Computed values

Within r²SCAN, Pd8Sn2Sb (C2/m, #12) is found to have an unscreened intraband plasma energy of 5.23 eV, a smallest principal Drude plasma energy ħω_p of 4.64 eV, a LSPR quality factor −ε′/ε″ (λ = 633 nm) of 0.29, an absorptance averaged over the solar spectrum in the opaque limit of 37 %, a VLT (10 nm film) of 32 % and a width of the hyperbolic frequency range of 0.00 eV.
Within r²SCAN, CaMg2MnS4 (I4/mmm, #139) is found to have a G-modulus of 48.5 GPa, a Young's modulus of elasticity of 120 GPa, a ν of 0.23, a D_calc of 2.97 g/cm³, a bulk modulus −V(∂P/∂V) of 74.1 GPa and a universal anisotropy factor A_U of 0.03.